DFT results

compound  space group  case  functional  result  experimental value
triclinic Mg1 O10 P2 W2  No. 1  -  GGA-PBE  density 5.300 g/cm³; mean distance to the nearest neighbour 1.673 Å; lattice constant a 5.333 Å; lattice constant b 5.528 Å; lattice constant c 7.413 Å; mean distance from the W site to its 6 nearest neighbours 2.032 Å  -
trigonal C3 Ge2 Pb1 Si4  No. 156  -  GGA-PBEsol  density 5.557 g/cm³; mean distance to the nearest neighbour 2.105 Å; lattice constant a 3.137 Å; lattice constant c 17.56 Å; mean distance from the Pb site to its first shell of neighbours 2.399 Å  -
tetragonal lithium lutetium indium oxide Li2LuInO4  No. 119  -  GGA-PBEsol  density 6.796 g/cm³; lattice constant a 4.352 Å  -
In4AlSb5  R3m  -  GGA-PBE  density 5.168 g/cm³; mean distance to the nearest neighbour 2.815 Å; lattice constant a 4.636 Å; lattice constant c 56.71 Å; mean distance from the Sb site to its 4 nearest neighbours 2.839 Å  -
MgTe  Fm-3m  started as rocksalt  GGA-PBEsol  density 4.898 g/cm³; mean distance to the nearest neighbour 2.953 Å; lattice constant a 5.906 Å; shortest distance from Mg to another atom 2.953 Å  MgTe (phase not stated): density = 3.86 g/cm³ (hexagonal)
LuRuB  P-62m  -  GGA-PBEsol  density 11.60 g/cm³; mean distance to the nearest neighbour 2.454 Å; lattice constant a 6.556 Å; lattice constant c 3.309 Å; mean distance from the Lu site to its 11 nearest neighbours 2.727 Å  -
TaPbS2  P63/mmc  -  r²SCAN  density 8.556 g/cm³; mean distance to the nearest neighbour 2.592 Å; lattice constant a 3.366 Å; lattice constant c 17.90 Å; mean distance from the Pb site to its 2 nearest neighbours 2.938 Å  a = 3.3 Å (hexagonal)
triclinic Al1 B2 Ga1 N4  No. 1  P1 site ordering, fraction of unlike pairs = 58%  GGA-PBEsol  density 4.069 g/cm³; mean distance to the nearest neighbour 1.585 Å; lattice constant a 5.468 Å; lattice constant b 5.575 Å; lattice constant c 5.851 Å  -